crystal & space group & system & method & remark & result \\
\hline
NiPd5C2 & C2 & - & PET-OMat-S (machine-learned potential) & - & shear modulus (Hill average) 47.32 GPa; Young's modulus (Hill average) 128.7 GPa; highest zone-centre vibration of the computed cell 587.8 cm⁻¹; energy of mixing from Ni3C and Pd3C in the R-3c structure 23.43 meV/atom; Poisson's ratio (Hill average) 0.360; longitudinal speed of sound in a polycrystal 4.664 km/s \\
orthorhombic Pb$_3$Se$_2$S & Cmcm & - & DFT-LDA & - & shear modulus (Hill average) 25.18 GPa; Young's modulus (Hill average) 65.93 GPa; highest zone-centre vibration of the computed cell 192.3 cm⁻¹; Poisson's ratio (Hill average) 0.309; longitudinal speed of sound in a polycrystal 3.346 km/s; transverse speed of sound in a polycrystal 1.758 km/s \\
Zn3Al & P4/mmm & (110) surface, 7.8 Å film & HSE06 hybrid DFT & - & theoretical band gap 0.00 eV \\
hexagonal CoPdNi$_2$ & P$\bar{6}$m2 & substitutional Cu on the Pd site, 1 of 9 replaced & DFT (PBEsol) & - & density of states within about 0.4 eV of the Fermi level 1.209 states/eV per atom; spin polarisation near the Fermi level -65.19 %; largest spin moment on one atom 1.820 μB \\
GaAl5PAs5 & Pmm2 & neutral As vacancy (site 4 of 5), 24-atom cell & HSE06 hybrid DFT & - & theoretical widest gap near the Fermi level 0.909 eV; theoretical gap between filled and empty levels 0.000 eV \\
roterbärite (CuPdBiSe$_3$) & - & - & PET-OMat-S+D3(BJ) (machine-learned potential) & doubtful: it relaxed to a cell whose proportions differ from the given one's by over 8% & formation energy -0.29 eV/atom \\
tetragonal Mn$_2$FeB$_2$ & P4/mbm & (101) surface, 5.1 Å thick layer & DFT (PBEsol) & - & mean distance to the nearest neighbour 1.960 Å; distance between the film's outermost nuclei 4.587 Å; shortest distance between two atoms 1.771 Å \\
rhombohedral RuPt & R$\bar{3}$m & (11$\bar{2}$0) surface, 5.4 Å thick layer & r2SCAN meta-GGA & - & density of states within about 0.2 eV of the Fermi level 1.570 states/eV per atom \\
Ti4Co & I4/m & (100) surface, 14.0 Å film & r2SCAN meta-GGA & - & surface energy 2.22 J/m2 \\
rhombohedral Y$_2$SbTe & R$\bar{3}$m & - & r2SCAN meta-GGA & - & density of states within about 0.4 eV of the Fermi level 0.386 states/eV per atom \\
orthorhombic Fe$_3$Ga$_2$Ge$_4$ & Cmcm & - & DFT (PBEsol) & - & volume 13.4 Å³/atom \\
B2 ScAg & Pm-3m & (110) surface, 14.4 Å film & DFT (PBEsol) & - & theoretical band gap 0.00 eV \\
rhombohedral Co$_2$Pt$_2$Ni$_3$ & R$\bar{3}$m & - & r2SCAN meta-GGA & - & density of states within about 0.2 eV of the Fermi level 1.067 states/eV per atom; spin polarisation near the Fermi level -72.28 %; largest spin moment on one atom 2.067 μB \\
chalcopyrite zinc tin arsenide & I$\bar{4}$2d & substitutional Au on the Zn site, 1 of 8 replaced & PET-OMAD-S (machine-learned potential) & - & substitution energy 0.92 eV \\
hexagonal β-CuCNS & - & substitutional Se on the N site, 1 of 8 replaced & r2SCAN meta-GGA & - & net spin moment of the cell 0.999 μB; largest spin moment on one atom 0.369 μB \\
monoclinic Ti$_2$ZrMoTe$_8$ & P2/m & - & rVV10 & not the ground state & formation energy -0.52 eV/atom \\